Simulation summary

We ran rev-vdW-DF2 on CHCHCHCHCHCHCHC(ads) → CHCHCHCH(ads) + CHCHCHC(ads) on Al-terminated theta-CuAl2(001) (remark: this method missed its lab check) and found that its activation barrier relative to the adsorbed reactant is 1.50 eV.
When a single Ru adatom at an A step (with a square microfacet), with Mg in every third site of its edge, of Ru(0001) is calculated with transition-state theory on r2SCAN+rVV10 with PBEsol's prefactor (remark: this method missed its lab check on barriers; the adatom is metastable, as it's lower once it enters or rearranges the surface; the slab's magnetism may be an artefact; the added element's arrangement is assumed), the hopping rate per path for step descent at 25 °C is 0.035 s⁻¹, the hopping rate per path for step descent at 100 °C is 24 s⁻¹, the hopping rate per path for step descent at 250 °C is 40000 s⁻¹ and the hopping rate per path for step descent at 400 °C is 2.4e+06 s⁻¹.
When orthorhombic (oIII, Pca2_1) Hf0.5Zr0.5O2 with 3.12% of its oxygen sites left vacant without charge compensation (fully relaxed (zero stress), one Hf16Zr16O62 SQS realization, single ferroelectric domain, Voigt axes 1 ∥ long lattice vector and 3 ∥ P counted from fluorite) is calculated with HSE06 (remark: not checked against measurements), the stiffness tensor element c44 is 94 GPa, the stiffness tensor element c55 is 88 GPa and the stiffness tensor element c66 is 130 GPa.
When an O atom (neighbours In at 2.10 Å (which has 5 O), In at 2.12 Å (5 O), In at 2.13 Å (5 O); 2.85 Å from the defect) at an O vacancy (charge +2; the missing O was bonded to 1 In, 1 Ga and 1 Zn; nearest metals Zn at 2.3 Å, In at 2.6 Å, Ga at 2.7 Å, Zn at 3.2 Å and In at 3.4 Å) in amorphous-phase InGaZnO4 is calculated with r2SCAN with half a core hole (remark: such values missed their lab check; a learned potential made the glass), the O K-edge NEXAFS onset shift referenced to the same atom without the defect is 0.00 eV and the E_centroid(with defect) − E_centroid(without defect) for the same atom's O K-edge absorption is 0.02 eV.
We ran ωB97M-V/SMD//B3LYP-D4 with no outer waters on aqueous [Zn(C2H8N2)2(H2O)2]²⁺ (octahedral, singlet, ligand bound by 4 amine N; ligand, in any protonation state: ethylenediamine) and found that its energy of the highest occupied molecular orbital is -9.863 eV, its lowest unoccupied MO energy (orbital may be spatially diffuse) is 0.597 eV, its continuum-model energy of solvation is -780.4 kJ/mol and its μ (center-of-mass origin) is 2.47 D.
We ran r2SCAN with HSE06 band edges on Cl(O) in yttrium aluminum garnet (Y3Al5O12) (dopant-favourable growth limit, (Δμ_Cl, Δμ_O) = (-3, -5.5) eV with respect to the elements) (remark: not converged with the cell's size; not checked against measurements) and found that its ΔEf(q = +1) with the Fermi energy at the VBM is -1.78 eV, its ΔEf(q = -1) with the Fermi energy at the VBM is 10.32 eV and its formation energy with the Fermi level at midgap is 1.35 eV.
We ran HSE06 on r2SCAN geometries on a Zn atom (bonded to 4 O; 3.99 Å from the defect) at an O vacancy holding one H (charge +1; as H on metal; the missing O was bonded to 2 Ga and 1 Zn; nearest metals Ga at 1.7 Å, Zn at 1.8 Å, Ga at 3.0 Å, Zn at 3.5 Å and Zn at 3.5 Å) in gallium zinc oxide (amorphous, 1 Ga per 5 Zn) (remark: such values missed their lab check; a learned potential made the glass; includes a lasting rearrangement of the glass) and found that its ⁶⁷Zn NQCC (C_Q) is 16.6 MHz.
We ran ωB97M-V//ωB97X-D3(BJ) on electron-impact cracking of Al(SiH3)3 gas to Al(SiH3)2⁺ + SiH3 + 2e⁻ (remark: not checked against measurements) and found that its thermochemical threshold at 0 K is 9.13 eV.
When Fe(i) in 4H-SiC is calculated with DD-RSH-CAM, the shortest Fe–C bond length, q = +2 is 2.02 Å, the shortest Fe–C bond length, q = +1 is 2.10 Å and the shortest Fe–C bond length, q = -1 is 1.95 Å.
When the transition state in the aqueous cleavage of the Ge-Si bond of GeH3-SiH3 (a cluster model of SiGe) by HF (3 further explicit waters, etchant at 1 mol/L, direct path with no adduct; at this point: Ge-F forms, Ge-Si breaks and H transfer) is calculated with ωB97M-V/SMD//B3LYP-D4, the Wiberg bond index of the Ge–Si bond to the leaving group is 0.17, the IAO partial charge of the central Ge is 0.82 e, the leaving Si atom charge (IAO) is -0.12 e and the bond order (Wiberg) of the nascent Ge–F bond is 0.53.
When an isolated W adatom on TiN(111) with O adsorbed at full coverage on the would-be N sites of the next layer is calculated with r2SCAN+rVV10 (remark: an idealized termination), the d_min(adatom–O) at the lowest-energy adsorption site is 1.94 Å, the adsorption height at the most stable site, measured from the clean surface's topmost atom is 0.89 Å, the Bader charge at the most stable site is 1.32 e and the abs(μ_spin) on the adatom (Hirshfeld, lowest site) is 0.00 μ_B.
We ran LAK on r2SCAN geometries on a Ga atom (bonded to 4 O; 2.77 Å from the defect) at interstitial H (charge +1; as a hydroxyl; nearest metals Ga at 2.4 Å, Ga at 2.6 Å, In at 2.6 Å, Ga at 2.8 Å and Ga at 2.9 Å) in amorphous In-Ga-Zn-O (In:Ga:Zn = 1:4:1) (remark: such values missed their lab check; a learned potential made the glass; includes a lasting rearrangement of the glass) and found that its ⁷¹Ga C_Q is -15.9 MHz.